Simulation summary

When a near-interface Si DB (three Si back bonds) with extra O in Al2O3/Si(001) (0.9 Å into the Si from interface 1, the upper (001) face of Si against Al2O3) is calculated with HISS (remark: one site in one model; shallow levels aren't counted; a lower structure may be missing; the passivant also bonds to other atoms), the stable charge state throughout the Si band gap is -1 e.

When gallium-site scandium complexed with a nitrogen interstitial (Sc_Ga–N_i) in GaN (charge +1, spin 1, about Cs symmetry, nucleus: N with 4 Ga at 1.90 to 1.96 Å, 2.82 Å from the atom with the most spin, mean of 2 alike) is calculated with PBEsol on HSE06 geometries, the a_iso(¹⁴N) is 3.80 MHz, the ¹⁴N anisotropic hyperfine constant b (A∥ = a + 2b) is 1.01 MHz and the N↑ − N↓ in the atom's Voronoi cell is 0.037 electrons.

When an O atom (bonded to Mo) of intact adsorbed MoO2Cl2 on diamond(100)-2×1, clean, symmetric-dimer model (coverage 0.99 per nm²) is calculated with PBEsol ΔSCF on r2SCAN+rVV10 geometries (remark: not checked against measurements; partly dissociated, with a bond stretched by over 18%; less sure, as electrons probably drifted into a level that the hole pulls down), the E_B(O 1s) − E_B(O 1s, O bonded to Mo in MoO2Cl2 gas) is -1.85 eV.

We ran r2SCAN on yttrium-site cobalt (Co_Y) in C-type Y2O3 (on the Y site with 6 O neighbours at a mean 2.28 Å, net spin 6 μB at charge +2 and 5 μB at charge +1, in a metastable form at charge +1) (remark: the same atoms are lower as another defect; the spin is unsure; one charge would lose its carrier to a band; this method missed its lab check) and found that its (2+/+) level relative to the valence band maximum is -0.04 eV and its (2+/+) level's depth below the conduction band minimum is 4.71 eV.

When the prereaction complex for the ligand exchange ScHBr2(g) + SiH4(g) → ScH2Br(g) + SiH3Br(g) (singlet) is calculated with ωB97M-V//ωB97X-D3(BJ) (remark: not checked against measurements), the enthalpy relative to the separated reactants at 298 K is -35.3 kJ/mol.

When the oxidation of the Cd–Te bond in the CdTe cluster model Cd(OH)(H2O)2-TeH by H2O2 in aqueous solution (3 further explicit waters, etchant at 1 mol/L, multistep oxidation) is calculated with ωB97M-V/C-PCM//B3LYP-D4 (remark: this method missed its lab check; B3LYP-D4 and ωB97M-V disagree, so the saddle may be misplaced; probably too high, as this functional overestimates saddles with a long O-O bond; the metal has fewer neighbors than in many solids, so may react far more easily than its film; the metal may hold too few waters; ωB97M-V's barriers on metals are below measured ones), the effective activation Gibbs energy at 25 °C (maximum rise above the lowest preceding minimum, reactants and off-path minima included) is 100.0 kJ/mol and the base-10 logarithm of the per-bond Eyring rate in s⁻¹ at 25 °C and an etchant concentration of 1 mol L⁻¹ is -4.7.

When aluminum-site magnesium complexed with the oxygen vacancy (Mg_Al–V_O) in α-Al2O3 (R-3c) (net spin 1 μB at charge 0 and 0 μB at charge -1) is calculated with HISS (remark: this method missed its lab check), the (0/-) level relative to the valence band maximum is 5.41 eV and the (0/-) level's depth below the conduction band minimum is 4.03 eV.

When a Ga atom (bonded to 4 O; 3.58 Å from the defect) at an O vacancy holding one H (charge +1; as H on metal; the missing O was bonded to 2 Ga and 1 Zn; nearest metals Zn at 1.9 Å, Ga at 2.0 Å, Ga at 3.1 Å, Zn at 3.3 Å and Zn at 3.5 Å) in gallium zinc oxide (amorphous, 1 Ga per 1 Zn) is calculated with r2SCAN (remark: not checked against measurements; a learned potential made the glass; without the cell's charged background, about 0.2 eV higher per unit of positive charge; with the core hole its sign may differ), the initial-state Ga 1s binding energy relative to the average for gallium in the defect-free film is 0.44 eV and the Ga 1s BE shift (initial state only, same atom, defective minus pristine) is -0.08 eV.

When ZrO2, polar orthorhombic Pca21 structure, O sublattice 1.56% vacant with no charge compensation ((001) film at -2% biaxial strain, Zr32O63 cell, uniform polarization reversal with the polar and spacer layers swapping roles) is calculated with r2SCAN (remark: the same calculation in r2SCAN+rVV10 missed its lab check; real films switch at far lower fields), the intrinsic coercive field for forward switching, from the steepest slope of the energy path is 10.6 MV/cm and the intrinsic switching field from the maximum slope of the energy path, backward is 9.1 MV/cm.

We ran DD-PBE0 on HSE06 geometries on Fe on Ga's site next to S on O's site in beta-Ga2O3 (C2/m) (charge 0, spin 5/2, on the O site with 3 Ga at a mean 1.91 Å and the Ga site with 6 O at a mean 2.00 Å, about C1 symmetry, nucleus: Ga with 4 O at 1.83 to 1.86 Å, 3.35 Å from the atom with the most spin) and found that its ⁶⁹Ga nuclear quadrupole coupling eQV_zz/h is -14.7 MHz and its N↑ − N↓ in the atom's Voronoi cell is 0.005 electrons.

When an O atom (bonded to H and C, and to Ti of the surface; donating an H bond to F) of intact adsorbed EtOH on fluorinated anatase TiO2(101), with 5.2 terminal F and 5.2 bridging F per nm² (coverage 0.86 per nm²) is calculated with r2SCAN on r2SCAN+rVV10 geometries, the Q_Bader of O (ground state) is -1.18 e, the q_Bader(O) with the core hole (hole charge included) is -0.74 e and the increase in the adsorbate's Bader electron population with the core hole (an overestimate of the charge transfer) is 0.21.

When silicon-site aluminum complexed with interstitial hydrogen (Al_Si–H_i) in α-quartz SiO2 (net spin 1 μB at charge +1 and 0 μB at charge 0) is calculated with DD-r2SCAN, the (+/0) level relative to the valence band maximum is 1.83 eV and the (+/0) level's depth below the conduction band minimum is 8.76 eV.

When an O atom (bonded to 3 In and 1 Zn; 2.49 Å from the defect) at an O vacancy holding two H (charge +2; as one H on metal and a hydroxyl; the missing O was bonded to 3 In; nearest metals In at 2.0 Å, In at 2.1 Å, In at 2.3 Å, Zn at 3.4 Å and In at 3.6 Å) in indium zinc oxide (amorphous, 5 In per 1 Zn) is calculated with r2SCAN (remark: such values missed their lab check; a learned potential made the glass), the ¹⁷O NMR quadrupolar coupling parameter C_Q is -2.76 MHz and the quadrupole asymmetry parameter η is 0.17.

When an O atom (bonded to 4 In; 3.11 Å from the defect) at an O vacancy (charge +2; the missing O was bonded to 3 In; nearest metals In at 2.3 Å, In at 2.7 Å, In at 2.8 Å, Zn at 2.9 Å and Zn at 3.0 Å) in indium zinc oxide (amorphous, 2 In per 1 Zn) is calculated with r2SCAN (remark: not checked against measurements; a learned potential made the glass; includes a lasting rearrangement of the glass; without the cell's charged background, about 0.2 eV higher per unit of positive charge; with the core hole its sign may differ), the initial-state O 1s binding energy relative to the average for oxygen in the defect-free film is -0.15 eV and the O 1s BE shift (initial state only, same atom, defective minus pristine) is 0.22 eV.

We ran RPBE-D3//r2SCAN+rVV10 on Zr(NEtMe)4 adsorbed on Si(100)-(2×1), with one NH2 and one H on each dimer, and every NH2 on the same side of the row (coverage 0.42 per nm², intact) (remark: not checked against measurements) and found that its binding energy to the surface (negative if bound) is -0.87 eV.

When the removal of one surface atom as H2O(g) on initially uncovered monoclinic-phase ZrO2 (-111) facet following adsorption of 5.3 HBr per square nanometre (1.33 nm² cell) is calculated with RPBE//r2SCAN+rVV10 (remark: not checked against measurements; a rebuilt layer, which a real surface needn't reach; an upper bound), the ΔE_rem (minimum over sites found, any ligands supplied by the surface) is 0.60 eV.